Computed values

r²SCAN+rVV10 with HSE06 band edges predicts that a film of rhombohedral LiPb(10-11) on orthorhombic Y3TaO7(010) (remark: this method failed a lab check: a barrier's change between two metals on one substrate) has an electron barrier of 0.489 eV and a hole barrier of 4.58 eV. r²SCAN+rVV10 predicts that a cubic BaZrO3(100)/tetragonal BaZrN2(001) junction has a work of separation of 2.92 J/m², a shortest distance across of 2.21 Å and an interface dipole of 2.08 eV. r²SCAN with HSE06 band edges predicts that NbY on amorphous ZrO2 (remark: a learned potential made the glass; doubtful) has a hole barrier of 4.30 eV. r²SCAN+rVV10 predicts that an orthorhombic NiFe2O4(100) [spinel (110)]/cubic BaSnO3(110) junction has a work of separation of 2.85 J/m², a shortest distance across of 1.87 Å and an interface dipole of 0.600 eV. r²SCAN+rVV10 predicts that a fcc Pt(111)/orthorhombic Zr3AlN(001) junction has a work of separation of 5.32 J/m², a shortest distance across of 2.37 Å and a contact potential of 1.76 eV. r²SCAN+rVV10 gives P63/mmc V2AlC(0001) on P-62m Pd2Si(11-21) a work of separation of 4.64 J/m², a shortest distance across of 2.46 Å and a contact potential of -0.0156 eV. r2SCAN predicts that W2N3 [Cm] has a smallest cell that fits AlN(0001) within 2% of 125 Å² and a strain at the best simple match to AlN(0001) of 8.5 %. r²SCAN+rVV10 with HSE06 band edges predicts that a wurtzite-stannite Cu2ZnSiS4(110)/cubic PbSe(100) heterostructure has a valence offset (film less substrate) of -0.255 eV and a conduction offset (film less substrate) of 2.13 eV. r2SCAN predicts that FeCo3Ge [Cmcm] has a density of 8.85 g/cm³, an energy above competing phases of 37 meV/atom, a cohesive energy of 4.67 eV/atom and a states at Fermi level of 0.52 per eV per atom. r²SCAN+rVV10 with HSE06 band edges predicts that a L-Mg2NF(001)/rock-salt MgO(100) heterostructure has a valence offset (film less substrate) of 1.46 eV and a conduction offset (film less substrate) of -1.56 eV. r²SCAN+rVV10 gives a hexagonal Mg(0001)/cubic LaTe(100) junction a work of separation of 0.786 J/m², a shortest distance across of 2.99 Å and a contact potential of 1.09 eV. r²SCAN+rVV10 with HSE06 band edges gives a film of α-Al(100) on trigonal MgBe2N2(10-11) (remark: this method failed a lab check: a barrier's change between two metals on one substrate) an electron barrier of 3.32 eV and a hole barrier of 2.10 eV.